r²SCAN+rVV10 run on Ag4K3Te4 in I-43m finished: formation enthalpy = -0.58 eV per atom
r²SCAN run on BC3Sc3 in P4/mmm finished: degree of elongation of the equilibrium particle shape = 1.46, ECS flatness = 1, Wulff area ratio A_{hkl}/A_total for the dominant form = 56 %, weighted surface energy of the Wulff shape = 1.49 J m-2, 5 nm particle formation energy = -0.519 eV per atom, particle sphericity from the Wulff construction = 0.86